the aqueous-phase reaction of H2O with SiH(SiH$_3$)F-SiH$_3$ (Si cluster model) that breaks the Si-Si bond (associative mechanism, in pure water, 3 extra water molecules treated explicitly) was studied in ωB97M-V/SMD//B3LYP-D4 (remark: this method missed its lab check), where its electronic energy of the reactant complex relative to the isolated reactants equals -29.5 kJ mol⁻¹, its ΔE$_{elec}$ of TS1 (Si–O formation, 2 H transfers) vs. separated reactants equals 19.5 kJ mol⁻¹, its ΔE$_{elec}$ of the intermediate (adduct) vs. separated reactants equals 19.0 kJ mol⁻¹, its electronic energy of the second transition state relative to the separated reactants (Si-Si breaks and 2 H transfers) equals 58.9 kJ/mol and its electronic energy change from the isolated reactants to the product complex equals -121.1 kJ mol⁻¹.